r²SCAN gives Ce2N2Se (P-3m1) (-3% biaxial strain in the (0001) plane) a cell volume per atom of 18.0 Å^3/atom.
HSE06+BSE predicts that AlNbO4 (Pnc2) (+2.4% uniaxial strain along [100], other dimensions held) has a binding energy of the lowest Q = 0 exciton of 0.861 eV, an excitation energy of the lowest-lying bright excitonic state of 4.076 eV and a refractive index at 589 nm including excitonic effects of 2.288.
MS1 predicts that Au2Cu2SnSb (I4mm) has a density of states within about 0.2 eV of the Fermi energy of 0.295 states/eV per atom.
WC predicts that Cu3Au-type Pt3Cd has a density of states within about 0.2 eV of the Fermi energy of 0.924 states/eV per atom and a ⟨v_F⟩ of 4.298 10⁵ m/s.
PBEsol+DMFT predicts that Ta2CoAl3 (R-3m) has a largest lasting magnetic moment of any d shell in the paramagnetic regime of 0.254 μ_B, a largest instantaneous d-shell moment m_inst of 1.402 μ_B and a mass enhancement m*/m of 1.196.
GGA-PBEsol predicts that MgLaScIn (F-43m) (remark: without LO-TO splitting) has a maximum zone-center phonon frequency (no LO-TO splitting) of 213 1/cm.
MACE-MPA-0 (machine-learned potential) gives Mg2TiSn (P4/mmm) a lowest zone-center optical phonon frequency (negative if imaginary) of 143.1 1/cm.
r²SCAN gives orthorhombic tridymite (silicon(IV) oxide) (C222_1) ((100) biaxial strain, ε = +1%) a strain-induced change in total energy of 0.837 meV atom⁻¹ and an average in-plane stress (tensile positive) of 0.893 GPa.
GGA-PBEsol predicts that antifluorite magnesium methanide ((001) biaxial strain, ε = +3%) (remark: doubtful) has a mean high-frequency relative permittivity of 9.559 and a long-wavelength index of refraction (isotropic average) of 3.092.
EAM (force field) gives Mo4W5 (P-3m1) (sheared by +4.5% between the [1-100] and [0001] axes) a lowest zone-center optical phonon frequency (negative if imaginary) of 112.2 1/cm.
rVV10 gives NbTe2Br2 (P-1) an orientationally averaged effective hole mass (harmonic average) of 1.109 m_0, an isotropic shear modulus μ (Hill approximation) of 13.92 GPa, an aggregate Young's modulus Y (VRH) of 35.66 GPa and a VRH Poisson's ratio of 0.281.
Stillinger-Weber (force field) gives Cd2SeTe (R3m) a cell volume per atom of 30.7 Å^3/atom.
GGA-PBEsol gives Ba4RhAsBrCl (P2/m) (+2% uniaxial strain along [010], other dimensions held) (remark: doubtful) a total (electronic + ionic) dielectric constant of 24.9.
BLYP+U gives CaFeOS (P2_1) a magnetization M of 0.00 μB per atom.
HSE gives TaIrRhNi (Pmmm) (remark: doubtful: it includes the strain energy of another functional's geometry) a ΔH_f of -0.63 eV per atom.
GGA-PBEsol gives LaAgAlIn (F-43m) a lowest zone-center optical phonon frequency (negative if imaginary) of 96.06 1/cm.
rSCAN predicts that AgMnCdAlO4 (I-4) has a theoretical bandgap of 0.00 eV.
GGA-PBEsol gives YAu2Ge2 (I4/mmm) (cell parameters taken from YPd2Ge2) (remark: without LO-TO splitting) a maximum zone-center phonon frequency (no LO-TO splitting) of 345 1/cm.
r²SCAN+D3(BJ) predicts that RbK3SeSO6 (P3m1) (remark: doubtful) has an orientationally averaged effective hole mass (harmonic average) of 6.411 m_0.
r²SCAN predicts that BeAg2GeTe3Se (P1) has a lowest zone-center optical phonon frequency (negative if imaginary) of 28.97 1/cm.
Experimentally, PbS (rocksalt, Fm-3m) has a smallest direct gap of 0.41 eV (300 K). TASK gives lead monosulfide (P4/nmm) a theoretical E_g^dir of 1.697 eV.
PET-OMat-S (machine-learned potential) gives AgIn (I4_1/amd) a cell volume per atom of 21.2 Å^3/atom.
PET-OMAD-S (machine-learned potential) gives Ca2SnTe3 (Immm) (remark: doubtful) an isotropic average of the lattice thermal conductivity tensor at 300 K of 3.920 W/m·K and a mean κ_lat of the monoisotopic crystal at T = 300 K of 4.005 W/m·K.
evGW@r²SCAN gives LaAlTe2 (Pm) (-3.6% uniaxial strain along [001], other dimensions held) a theoretical bandgap of 0.78 eV.
MS2 gives Ga2AlNP2 (P3m1) ((0001) biaxial strain, ε = +3%) a theoretical bandgap of 0.00 eV.
r²SCAN gives ZrSi2C3 (Imm2) a cell volume per atom of 12.1 Å^3/atom.
PET-MAD-S 1.6+D3(BJ) (machine-learned potential) predicts that Li2CaMgBr4Cl2 (P1) has an isotropic shear modulus μ (Hill approximation) of 15.33 GPa, an aggregate Young's modulus Y (VRH) of 39.10 GPa, a maximum phonon frequency at Γ (simulation cell) of 306.7 1/cm, a ΔE_mix vs. R3 Li2CaMgCl6 and R3 Li2CaMgBr6 of 3.740 meV atom⁻¹, a VRH Poisson's ratio of 0.275 and a longitudinal sound velocity v_l (polycrystalline) of 3.910 km s⁻¹.
DFT-LDA gives GaAl2P2N (Imm2) a lowest zone-center optical phonon frequency (negative if imaginary) of 108.4 1/cm.
HSE gives LaPtGe2Si (I4mm) a lowest zone-center optical phonon frequency (negative if imaginary) of 90.57 1/cm.
r²SCAN+D4 gives ordered ZnSe0.4Te0.6 (I-4m2) (remark: doubtful: it includes the strain energy of another functional's geometry) a ΔH_f of -0.64 eV per atom.
r²SCAN predicts that PtAu (R-3m) (on the lattice of PtPd) has a lowest zone-center optical phonon frequency (negative if imaginary) of 83.18 1/cm.
r²SCAN predicts that Li4CuNBrCl (Imm2) ((010) biaxial strain, ε = -1%) has a cell volume per atom of 16.2 Å^3/atom.